We ran transition-state theory on HSE06-D3(BJ)//r2SCAN+rVV10 on the reaction Co(CO)3(NO) → Co(CO)2(NO)* + CO on amorphous Si3N4 surface with 4.3 NH2 nm⁻² and 4.3 NH nm⁻² (cell footprint 1.16 nm², gas pressure set to 10 Pa) (remark: r2SCAN+rVV10 missed its lab check on sticking probabilities; its edge-sharing tetrahedra may be unusually reactive; its electronic state is in doubt; one patch of a glass that a learned potential made; the adsorbed and transition states count from slightly different forms of the surface; the slab has a lower form) and found that its Arrhenius parameter E_a for the rate constant from the adsorbed state at 250 °C is 0.97 eV and its decadic logarithm of the rate coefficient in s⁻¹ for reaction out of the adsorbed state at 250 °C is 3.5.

When the gas-phase reaction Ti(OtBu)4 + HF → TiF(OtBu)3 + tBuOH is calculated with ωB97M(2)//PBE0-D3(BJ) (remark: not checked against measurements), the ΔH(298 K) of reaction is -37.3 kJ mol⁻¹.

We ran HSE06 + Boltzmann transport with a constant relaxation time on InMo6S8 Chevrel phase (geometry optimized at the r²SCAN level) (remark: the same calculation in r2SCAN missed its lab check on Hall coefficients for a constant mean free path; the mean Hall coefficient's sign depends on the scattering that is assumed) and found that its 295 K ordinary Hall coeff. (low field, B along a, − for electrons, + for holes) is 4.07 ×10⁻¹⁰ m³/C, its 295 K low-field ordinary Hall coefficient (B along c, electrons negative, holes positive) is 17.1 ×10⁻¹⁰ m³/C and its direction-averaged ordinary low-field Hall coefficient R_H at 295 K (negative for electrons) is 8.40 ×10⁻¹⁰ m³/C.

When gaseous AsH2(OH) (name: hydroxyarsine) is calculated with ωB97X-D3(BJ), the Hirshfeld charge of the arsenic atom is 0.21 e, the stockholder (Hirshfeld) charge on each H atom attached solely to the central As is -0.03 e and the Hirshfeld charge of the hydroxo ligand is -0.15 e.